Computed values

When NiTi2Te5 [C2/m] is calculated with r2SCAN+rVV10 (remark: the magnetic order is undecided), the largest site-resolved magnetic moment is 0.46 Bohr magnetons, the μ_0M is 0.01 T, the magnitude of the spin polarisation P at the Fermi energy is 9 % and the lowest energy among non-FM spin configurations, referenced to FM is -3 meV per magnetic atom.
We ran r2SCAN+rVV10 on monoclinic Fe-Bi compound FeBi [C2/m, monoclinic] and found that its largest site-resolved magnetic moment is 2.98 Bohr magnetons and its magnitude of the spin polarisation P at the Fermi energy is 47 %.
We ran r2SCAN+rVV10 on monoclinic manganese arsenide (Mn7As3) [C2/m, monoclinic] and found that its largest site-resolved magnetic moment is 3.71 Bohr magnetons, its μ_0M is 0.21 T, its magnitude of the spin polarisation P at the Fermi energy is 8 % and its lowest energy among non-FM spin configurations, referenced to FM is -173 meV per magnetic atom.
We ran DFT-r2SCAN on tetragonal Co4Rh7Zn2Ga6Ge [P4/mmm, tetragonal] (remark: the magnetic order is undecided) and found that its largest site-resolved magnetic moment is 1.89 Bohr magnetons, its μ_0M is 0.31 T, its magnitude of the spin polarisation P at the Fermi energy is 32 % and its lowest energy among non-FM spin configurations, referenced to FM is 0.0 meV per magnetic atom.
We ran r2SCAN+U on Ni2SiO5 [C2/m] and found that its largest site-resolved magnetic moment is 1.70 Bohr magnetons, its μ_0M is 0.06 T and its lowest energy among non-FM spin configurations, referenced to FM is -10 meV per magnetic atom.
When HfNbCu2 [P3m1] is calculated with DFT-r2SCAN, the largest site-resolved magnetic moment is 0.56 Bohr magnetons, the μ_0M is 0.00 T, the magnitude of the spin polarisation P at the Fermi energy is 0.00 % and the lowest energy among non-FM spin configurations, referenced to FM is -7 meV per magnetic atom.
When tetragonal tungsten manganese boride (W2MnB2) [P4/mbm, tetragonal] is calculated with DFT-r2SCAN, the largest site-resolved magnetic moment is 2.43 Bohr magnetons, the μ_0M is 0.00 T, the magnitude of the spin polarisation P at the Fermi energy is 0.00 % and the lowest energy among non-FM spin configurations, referenced to FM is -37 meV per magnetic atom.
When triclinic La2SiO4 [P-1, triclinic] is calculated with DFT-r2SCAN, the largest site-resolved magnetic moment is 0.17 Bohr magnetons, the μ_0M is 0.00 T and the lowest energy among non-FM spin configurations, referenced to FM is -10 meV per magnetic atom.
When monoclinic lanthanum titanium oxide (La3TiO6) [P2_1/m, monoclinic] is calculated with r2SCAN+U, the largest site-resolved magnetic moment is 0.60 Bohr magnetons, the μ_0M is 0.00 T and the lowest energy among non-FM spin configurations, referenced to FM is -51 meV per magnetic atom.
When NiMnTi2N4 [P4/mmm] is calculated with DFT-r2SCAN, the largest site-resolved magnetic moment is 3.38 Bohr magnetons, the μ_0M is 0.00 T, the magnitude of the spin polarisation P at the Fermi energy is 0.00 % and the lowest energy among non-FM spin configurations, referenced to FM is -148 meV per magnetic atom.
We ran DFT-r2SCAN on triclinic SrV2O4Se2 [P1, triclinic] (remark: the magnetic order is undecided) and found that its largest site-resolved magnetic moment is 1.27 Bohr magnetons, its μ_0M is 0.23 T, its magnitude of the spin polarisation P at the Fermi energy is 78 % and its lowest energy among non-FM spin configurations, referenced to FM is 0.0 meV per magnetic atom.
When Fe2ScSbS5 [P-1] is calculated with r2SCAN+rVV10, the largest site-resolved magnetic moment is 2.90 Bohr magnetons and the μ_0M is 0.00 T.
When Cu2Mg2O3 [P-4m2] is calculated with DFT-r2SCAN, the largest site-resolved magnetic moment is 0.58 Bohr magnetons, the μ_0M is 0.02 T, the magnitude of the spin polarisation P at the Fermi energy is 29 % and the lowest energy among non-FM spin configurations, referenced to FM is -29 meV per magnetic atom.
We ran r2SCAN+U on NiZr2O5 [P2/m] and found that its largest site-resolved magnetic moment is 1.64 Bohr magnetons and its μ_0M is 0.00 T.
When Mo9Mn3C4 [P63/mmc] is calculated with DFT-r2SCAN, the largest site-resolved magnetic moment is 3.39 Bohr magnetons, the μ_0M is 0.00 T, the magnitude of the spin polarisation P at the Fermi energy is 0.00 % and the lowest energy among non-FM spin configurations, referenced to FM is -233 meV per magnetic atom.
When triclinic CoSbF6 [P-1, triclinic] is calculated with r2SCAN+U+rVV10, the largest site-resolved magnetic moment is 2.63 Bohr magnetons, the μ_0M is 0.00 T and the lowest energy among non-FM spin configurations, referenced to FM is -8 meV per magnetic atom.
When LaNbO3 [P4/mbm] is calculated with DFT-r2SCAN, the largest site-resolved magnetic moment is 0.48 Bohr magnetons, the μ_0M is 0.00 T, the magnitude of the spin polarisation P at the Fermi energy is 0.00 % and the lowest energy among non-FM spin configurations, referenced to FM is -26 meV per magnetic atom.
We ran DFT-r2SCAN on monoclinic yttrium oxide (Y4O5) [C2/m, monoclinic] (remark: the magnetic order is undecided) and found that its largest site-resolved magnetic moment is 0.31 Bohr magnetons, its μ_0M is 0.03 T and its magnitude of the spin polarisation P at the Fermi energy is 2 %.
We ran DFT-r2SCAN on VFeP [Pnma] and found that its largest site-resolved magnetic moment is 0.66 Bohr magnetons, its μ_0M is 0.00 T, its magnitude of the spin polarisation P at the Fermi energy is 0.00 % and its lowest energy among non-FM spin configurations, referenced to FM is -7 meV per magnetic atom.
We ran r2SCAN+U on Sr3MnO5 [P4cc] (remark: the magnetic order is undecided) and found that its largest site-resolved magnetic moment is 2.34 Bohr magnetons, its μ_0M is 0.25 T and its lowest energy among non-FM spin configurations, referenced to FM is 1 meV per magnetic atom.
We ran DFT-r2SCAN on triclinic manganese hafnium tantalum nitride (MnHf2TaN5) [P1, triclinic] and found that its largest site-resolved magnetic moment is 3.71 Bohr magnetons, its μ_0M is 0.00 T and its lowest energy among non-FM spin configurations, referenced to FM is -168 meV per magnetic atom.
We ran DFT-r2SCAN on ZnRu2O5 [Cc] and found that its largest site-resolved magnetic moment is 0.59 Bohr magnetons, its μ_0M is 0.00 T and its lowest energy among non-FM spin configurations, referenced to FM is -11 meV per magnetic atom.
When tetragonal Mn-Co-Ga compound MnCoGa4 [P4/mmm, tetragonal] is calculated with DFT-r2SCAN (remark: the magnetic order is undecided), the largest site-resolved magnetic moment is 2.77 Bohr magnetons, the μ_0M is 0.00 T, the magnitude of the spin polarisation P at the Fermi energy is 0.00 % and the lowest energy among non-FM spin configurations, referenced to FM is 0.0 meV per magnetic atom.
We ran DFT-r2SCAN on tetragonal Pu-Cu-Hg compound PuCuHg [P4/mmm, tetragonal] and found that its largest site-resolved magnetic moment is 5.12 Bohr magnetons, its μ_0M is 0.00 T, its magnitude of the spin polarisation P at the Fermi energy is 0.00 % and its lowest energy among non-FM spin configurations, referenced to FM is -31 meV per magnetic atom.
When Mo5O12 [R-3c] is calculated with r2SCAN+U, the largest site-resolved magnetic moment is 1.63 Bohr magnetons, the μ_0M is 0.00 T and the lowest energy among non-FM spin configurations, referenced to FM is -29.2 meV per magnetic atom.
When triclinic copper vanadium oxide (Cu3VO6) [P-1, triclinic] is calculated with r2SCAN+rVV10, the largest site-resolved magnetic moment is 0.84 Bohr magnetons and the μ_0M is 0.00 T.
We ran DFT-HSE06 on rhombohedral aluminum chromium oxide (Al3CrO6) [R-3, rhombohedral] and found that its largest site-resolved magnetic moment is 2.41 Bohr magnetons, its μ_0M is 0.00 T and its lowest energy among non-FM spin configurations, referenced to FM is -96 meV per magnetic atom.
When monoclinic cobalt niobium molybdenum sulfide (Co2NbMoS6) [C2/m, monoclinic] is calculated with r2SCAN+rVV10, the largest site-resolved magnetic moment is 2.13 Bohr magnetons, the μ_0M is 0.00 T, the magnitude of the spin polarisation P at the Fermi energy is 0.00 % and the lowest energy among non-FM spin configurations, referenced to FM is -57 meV per magnetic atom.
When tetragonal tungsten iron carbide (WFe3C) [P4/mmm, tetragonal] is calculated with DFT-r2SCAN (remark: the magnetic order is undecided), the largest site-resolved magnetic moment is 2.89 Bohr magnetons, the μ_0M is 0.00 T, the magnitude of the spin polarisation P at the Fermi energy is 0.00 % and the lowest energy among non-FM spin configurations, referenced to FM is -3 meV per magnetic atom.
When orthorhombic strontium manganese hafnium nitride (SrMn3HfN5) [Cmcm, orthorhombic] is calculated with DFT-HSE06, the largest site-resolved magnetic moment is 3.34 Bohr magnetons and the μ_0M is 0.00 T.
When CoPd5Si2 [P-1] is calculated with DFT-r2SCAN (remark: the magnetic order is undecided), the largest site-resolved magnetic moment is 1.69 Bohr magnetons, the μ_0M is 0.17 T, the magnitude of the spin polarisation P at the Fermi energy is 16 % and the lowest energy among non-FM spin configurations, referenced to FM is 3 meV per magnetic atom.
We ran DFT-r2SCAN on monoclinic iron palladium antimonide (Fe5PdSb4) [Cm, monoclinic] (remark: the magnetic order is undecided) and found that its largest site-resolved magnetic moment is 3.23 Bohr magnetons, its μ_0M is 0.87 T and its magnitude of the spin polarisation P at the Fermi energy is 21 %.